Simulation summary

Formula	Symmetry	System	Method	Remark	Defect formation energy [eV]
ordered Ba0.875Ca0.125	Fm-3m	neutral Ba_Ca defect, 32-atom supercell, Ba-rich conditions	hybrid DFT (HSE06)	doubtful: it includes the strain energy of another functional's geometry	0.11
Co3Pt4Ni	I4/mmm	neutral Ni_Co defect (next to 4 Ni and 8 Pt), vs. pure elements, 32 atoms/cell	SOGGA	doubtful: it includes the strain energy of another functional's geometry	-0.10
Y4AuGaO	P2_1/m	neutral Ga_Y defect (next to 1 O), vs. pure elements, 28 atoms/cell	r²SCAN+SOC	doubtful: it includes the strain energy of another functional's geometry	1.33
TiHfCN	P4/mmm	neutral C_i defect, vs. pure elements, 32 atoms/cell	DFT (PBEsol)	-	3.66
Ca6YSe8	Fm-3m	neutral V_Se defect (5-fold site), vs. pure elements, 30 atoms/cell	DFT (r2SCAN)	-	0.79
Sn4Ge4SeTe7	P1	neutral Se-on-Ge antisite (site 1 of 4), 32-atom cell, from the pure elements	DFT-LDA	doubtful: it includes the strain energy of another functional's geometry	1.07
Y2GaSi2	P4/mbm	neutral Si_Ga defect, vs. pure elements, 30 atoms/cell	DFT (PBEsol)	-	0.40
Hf4CN3	C2/m	neutral N-on-C antisite, 48-atom cell, from the pure elements	PET-OMAD-S (machine-learned potential)	-	-1.69